Calculated properties

When Tl4CaO3 [R-3m] is calculated with HSE, the formation enthalpy is -1.12 eV per atom.